First-principles data

- wurtzite beryllium oxide, at the r2SCAN geometry: r2SCANh theoretical direct band gap 9.48 eV [measured: band gap = 10.6 eV]
- MnIrSn (F-43m): DFT-LDA formation enthalpy 0.08 eV per atom